First-principles data

| Crystal | Symmetry | Case | Method | Remark | Result |
|---|---|---|---|---|---|
| CH3NCH* dissociation into CH3NC* + H* on ScSi(010) (Sc/Si termination, c < a < b setting) | - | - | harmonic transition-state theory on optB88-vdW//rev-vdW-DF2 | the same calculation in rev-vdW-DF2 missed its lab check on barriers | log10(k1/s⁻¹), forward step, T = 200 °C 6.0; log10(k1/s⁻¹), forward step, T = 300 °C 7.2; log10(k1/s⁻¹), forward step, T = 400 °C 8.1; log10 kb (s⁻¹ per site, unit coverages) at 300 °C 5.7 |
| bare Mo(110) | - | reaction Hf(NMe2)4 → C8H23HfN4* + H* (by C-H scission; Hf(NMe2)4 = tetrakis(dimethylamido)hafnium) at a full inhibitor layer of acetylacetone (enol) (bound by Hacac → C5H7O2* + ½ H2; 3.3 per nm²), 1.54 nm² cell, gas at 10 Pa | transition-state theory on rev-vdW-DF2//r2SCAN+rVV10 | not checked against measurements; a product has no bond to the surface, and might desorb; assumes that the H is carried off; with estimated vibrations | log10 of the net rate per site in s⁻¹ at 150 °C, for this reaction in the absence of competing ones -25.2; log10 of the net rate per site in s⁻¹ at 250 °C, for this reaction in the absence of competing ones -21.6; log10 of the net rate per site in s⁻¹ at 350 °C, for this reaction in the absence of competing ones -19.1 |
| loss of one H atom from adsorbed NH2NH to the N/Ti-terminated TiN(100) surface, leaving NHNH* and H* | - | - | RPBE//rev-vdW-DF2 | - | forward activation barrier from the adsorbed reactant 1.18 eV |
| zinc blende GeSi | F-43m, no. 216 | Pd-for-Ge substitution (Pd(Ge)), ordered model, neutral | r2SCAN + T-matrix and Boltzmann transport | this method missed its lab check; rough, as it's largely extrapolated to long waves; rough, as its electronic state depends on the k-points; the real, disordered material conducts heat much less well; rough, as an atom is too loosely held to be harmonic | phononic thermal conductivity at 300 K with 1 × 10²¹ defects per cubic centimetre 4.24 W m⁻¹ K⁻¹ |
| H⁻ production by DEA to gas-phase ScH2(OH) with ScH(OH) as the neutral fragment | - | - | CCSD(T)//ωB97X-D3(BJ) | not checked against measurements | 0 K thermochemical limit for the reaction 2.46 eV |
| beta-Ga2O3 | C2/m | interstitial Ga, net spin 0 μB at charge +3 and 1 μB at charge +2 | DD-r2SCAN | one charge is never the lowest (negative U) | configuration coordinate displacement ΔQ for the +3/+2 transition 3.11 amu^½ Å; maximum atomic displacement between charge states +3 and +2 0.21 Å |
| the gas-phase dissociation InH2Et⁺ → InHEt + H⁺ | - | - | ωB97M-V//ωB97X-D3(BJ) | not checked against measurements | energy change on dissociation at 0 K 8.30 eV |
| amorphous SiO2 with 4.1 OH per nm², carrying the product of O-H* + Mo(PhEt)2 → O-Mo(PhEt)(PhEt·H)* | - | reaction Mo(PhEt)(PhEt·H)* + H2 → MoH(PhEt)* + PhEt·H2, 1.45 nm² cell, gas at 10 Pa | transition-state theory on ωB97M-V//r2SCAN+rVV10 | not checked against measurements; a lower path may exist; one patch of a glass that a learned potential made; the precursor's own reaction is doubtful; the slab has a lower form; with estimated vibrations | log10 of the net rate per site in s⁻¹ at 150 °C, for this reaction in the absence of competing ones -11.6; log10 of the net rate per site in s⁻¹ at 250 °C, for this reaction in the absence of competing ones -7.9; log10 of the net rate per site in s⁻¹ at 350 °C, for this reaction in the absence of competing ones -5.5; log10 of the net rate per site in s⁻¹ at 450 °C, for this reaction in the absence of competing ones -3.9 |
| electron ionization of gaseous GeF(NH2)2 with neutral loss of GeF(NH2) to leave NH2⁺ and 2 free electrons | - | - | PBE0-D3(BJ)//ωB97X-D3(BJ) | not checked against measurements | 0 K thermochemical limit for the reaction 12.50 eV |
| amorphous InGaZnO4 | - | metal with a share of the trapped electrons at an O vacancy (charge 0) | LAK ΔSCF on r2SCAN geometries | not checked against measurements; a learned potential made the glass; some sites may ionize in a larger cell; some sites include a lasting rearrangement of the glass | In 3d XPS binding-energy shift from the element's average in the defect-free film (mean over the 8 sites 5-fold coordinated by O) -0.40 eV; mean Zn 2p core-level binding-energy shift over 23 Zn sites (relative to the Zn mean in the defect-free film) -0.03 eV; ΔEB(Zn 2p) relative to the Zn average in the defect-free film (minimum of 23 Zn sites) -0.78 eV; highest Zn 2p core-level shift among 23 Zn sites, relative to the mean Zn 2p binding energy of the defect-free film 0.62 eV; 1-sigma scatter of the Zn 2p core-electron binding energy shift (ΔCEBE) across 23 sites where the atom concerned is zinc 0.35 eV; Zn 2p XPS binding-energy shift from the element's average in the defect-free film (mean over the 3 sites 2-fold coordinated by O) 0.24 eV |
| F⁻ formation from gaseous TaF5(PH3) by electron-induced ion-pair dissociation, leaving TaF4(PH3)⁺ | - | - | r2SCAN-D4//ωB97X-D3(BJ) | not checked against measurements | 0 K thermochemical limit for the reaction 9.48 eV |
| N occupying the oxygen site in amorphous 4:2:3 In-Ga-Zn oxide | - | at an O site originally bonded to Ga at 1.82 Å, Zn at 1.97 Å, Zn at 2.02 Å, In at 2.26 Å | HSE06 (relaxed in HSE06) | a learned potential made the glass; not checked against measurements, and a related check on crystals missed; one site in one model | (0/+1) donor level below the conduction band 0.84 eV; (-1/0) acceptor level below the conduction band 1.04 eV; (-1/+1) transition level above the valence band 1.27 eV; (0/+1) donor level above the valence band 1.37 eV; (-1/0) acceptor level above the valence band 1.17 eV |
| otherwise H-covered Si(111) | - | reaction PH3(g) → PH2* + H* (dissociative adsorption) at two neighbouring top atoms (bare Si and bare Si), 1.15 nm² cell | r2SCAN+rVV10 | - | d_P-Si (new bond, final state) 2.27 Å; d_H-Si (new bond, final state) 1.49 Å |
| monoclinic HfO2 | P21/c | interstitial Rh, charge +1, atom: Hf with 7 O at 2.08 to 2.24 Å and 1 Rh at 2.51 Å, 2.5 Å from the defect | r2SCAN ΔSCF | such values missed their lab check, which had only other elements; the frozen core may make Hf's shifts 10 to 20% too large | Hf 4f XPS chemical shift relative to the defect-free host -0.02 eV; initial-state contribution to the Hf 4f core-level shift relative to the perfect crystal 0.19 eV; final-state term of the Hf 4f CLS (referenced to the defect-free bulk) -0.21 eV |
| the aqueous conversion of [Ni(NH3)2(OH)(H2O)3]⁺ (octahedral, triplet) to [Ni(NH3)2(OH)(H2O)]⁺ (square planar, singlet) | - | balanced by liquid water | ωB97M-V/SMD//B3LYP-D4 with no outer waters | not checked against measurements | Gibbs energy change under standard-state conditions at 25 °C 48.2 kJ/mol |
| Ge-Ge bond cleavage by F⁻ in the germanium cluster model GeH(GeH3)2-GeH3 in water | - | 3 further explicit waters, etchant at 1 mol/L, direct path with no adduct | ωB97M-V/C-PCM//B3LYP-D4 | this method missed its lab check; the change with temperature is unreliable; ωB97M-V's barriers for Ge and SiGe are far above those from measured etch rates | log10 of the Eyring rate constant per bond (s⁻¹) at 80 °C and 1 M etchant -11.4 |
| Ir(PF3)2 adsorbate on Ir(111) | - | - | rev-vdW-DF2 | - | net Bader charge of the adsorbate 0.02 e; ΔΦ_ads at an area of 1.03 nm² per adsorbate -0.02 eV; harmonic ν_max of the adsorbate 875 cm⁻¹ |
| Ru(CH2CHCHCH2)(CO)(ads) → Ru(CH2CHCHCH2)(ads) + CO(ads) on Ru(0001) | - | - | optB88-vdW//rev-vdW-DF2 | this method puts whole depositions too far uphill | ΔE_rxn (species adsorbed separately) 0.16 eV |
| cristobalite-like GeSe2 | I-42d, no. 122 | Sb-for-Ge substitution (Sb(Ge)), with the pure elements as reservoirs | HSE06 | not checked against measurements | energy of defect formation with the Fermi level at the gap centre 1.42 eV; thermodynamically stable charge state at EF = E_VBM + Eg/2 -1 e; E_f(q = +1, EF = E_VBM) 0.21 eV; E_f(q = 0, EF = E_VBM) 1.43 eV; E_f(q = -1, EF = E_VBM) 2.65 eV |
| AlRh | Pm-3m, no. 221 | stoichiometric crystal | PBEsol + transition-state theory with r2SCAN vibrations | the same calculation in r2SCAN missed its lab check on diffusion in compounds; a lower path may exist | diffusion activation energy Q of Rh for net transport, not tracer diffusion, at 300 °C 4.00 eV; lg D of Rh at 100 °C, mass-transport diffusivity rather than tracer diffusivity, D in cm² s⁻¹ -56.2; lg D of Rh at 300 °C, mass-transport diffusivity rather than tracer diffusivity, D in cm² s⁻¹ -37.4; lg D of Rh at 400 °C, mass-transport diffusivity rather than tracer diffusivity, D in cm² s⁻¹ -32.1 |
| Hf0.5Zr0.5O2, o-phase, Pbca, antipolar | - | clamped to the polar phase's (111) plane at +1% biaxial strain, in its own lowest orientation, one quasi-random Hf16Zr16O64 cell | LDA | not checked against measurements | energy relative to the polar orthorhombic Pca2_1 film -11.7 meV per formula unit |
| Si adatom on a FeB-type TiSi(100) surface whose outermost layer is silicon | - | ideal cut, lowest-energy termination | GGA-PBEsol | the same calculation in r2SCAN missed its lab check on pure metals' adatoms; uses lower magnetic states in which it wasn't relaxed; this ideal face wouldn't be stable in equilibrium | migration barrier parallel to [010] 0.55 eV; Em⊥, migration barrier perpendicular to the [010] direction 1.50 eV |
| HfZrO4 | Cmmm | interstitial As | HSE06 | the guest may have taken a host atom's site | dNN(As–O) at q = +3 1.74 Å |
| ligand-exchange equilibrium [TeOF3(OH)2]⁻ + HF ⇌ [TeOF4(OH)]⁻ + H2O in water | - | - | ωB97M-V/SMD//B3LYP-D4 with 12 explicit outer waters plus a DLPNO-CCSD(T) correction found without them | not checked against measurements, and ωB97M-V/SMD's mean absolute error on binding constants is 1.8 log units | log K at 25 °C -1.4 |
| Cu(111) (clean surface) | - | reaction AlMe3 → AlMe2* + Me* (AlMe3 = trimethylaluminium) at a full inhibitor layer of acetic acid (bound by AcOH → C2H3O2* + ½ H2; 6.7 per nm²), 1.48 nm² cell, gas at 10 Pa | transition-state theory on r2SCAN+rVV10 | not checked against measurements; from a constrained structure, not a true saddle; the inhibitors move aside, over an unknown barrier; with estimated vibrations | log10 of the net rate per site in s⁻¹ at 150 °C, for this reaction in the absence of competing ones 1.1; log10 of the net rate per site in s⁻¹ at 250 °C, for this reaction in the absence of competing ones 0.9; log10 of the net rate per site in s⁻¹ at 350 °C, for this reaction in the absence of competing ones 0.5 |
| amorphous In-Ga-Zn oxide (In:Ga:Zn = 3:1:2) | - | O atom (bonded to 3 In and 1 Zn at 2.13 to 2.20 Å), defect-free, quenched sample 7 | HSE06 on r2SCAN geometries | such values missed their lab check; a learned potential made the glass; the sign means little, as η is near 1 | NQCC C_Q for ¹⁷O 1.43 MHz |
| migration of one CH3CH(CH2)CH3 group from surface-bound Al(CH3CH(CH2)CH3)3Cl to surface-bound Ta(CH3)3Cl to produce Al(CH3CH(CH2)CH3)2Cl* and Ta(CH3CH(CH2)CH3)(CH3)3Cl* on the Al-terminated Al3Ta(110) slab | - | - | optB88-vdW//rev-vdW-DF2 | the same calculation in rev-vdW-DF2 missed its lab check | reaction barrier referenced to the separately adsorbed reactants 2.43 eV |
| Ge(100)-(2×1), with one OH and one H on each dimer, and every OH on the same side of the row | - | band of the antisymmetric deformation of CH3 bonded to N (mixed with the antisymmetric deformation of CH3 bonded to C; scissor of CH2 bonded to C and N; 6 modes per cell) at the reacting site after the step O-H* + Hf(NEtMe)4 → O-Hf(NEtMe)3* + HNEtMe, 1.3 nm² cell | rev-vdW-DF2 | the product may have lower forms | harmonic band position averaged over modes with intensities as weights 1436 cm⁻¹ |
| SiO2/4H-SiC (polar faces, model 2) | - | O atom (bonded to 2 Si at 1.61 Å with an angle of 138°; 5.4 Å into the amorphous SiO2 from the interface at the C face (000-1) of 4H-SiC) in a stack | HSE06 ΔSCF | atoms' shifts narrowly missed their lab check; one small model of the interface | O 1s chemical shift from the average binding energy in the bulk-like region of the amorphous SiO2 -0.15 eV |
| freestanding (100)-oriented ZrO2 thin film 6 cation layers thick, cut from the ferroelectric orthorhombic Pca2_1 phase | - | polar axis c, 1×2 cell, bare, doped with 1 Ti for Zr per 51 Å² cell, dopants in the middle layers | r2SCAN+rVV10 | not checked against measurements; includes the doped film's leaving its phase | mean Ti ECoN 5.1; average bond length around titanium 1.940 Å; mean Ti Bader charge 2.33 e; average change in bond vectors far from the dopants 0.35 Å |
| gas-phase ion-pair formation e⁻ + PtMe(cod) → Pt(cod)⁺ + CH3⁻ + e⁻ | - | cod: 1,5-cyclooctadiene | PBE0-D3(BJ)//ωB97X-D3(BJ) | not checked against measurements | 0 K thermochemical limit for the reaction 8.62 eV |
| amorphous oxide with a metal composition of In:Ga:Zn = 1:1:2 | - | O atom (bonded to 2 In and 2 Zn; 2.65 Å from the defect) at interstitial H (charge -1; as H on metal; nearest metals Zn at 1.7 Å, Zn at 1.7 Å, Ga at 2.5 Å, Zn at 3.0 Å and Ga at 3.2 Å) | LAK on r2SCAN geometries | such values missed their lab check; a learned potential made the glass; usually not the lowest form at this charge; the sign means little, as η is near 1 | NQCC C_Q for ¹⁷O 2.08 MHz |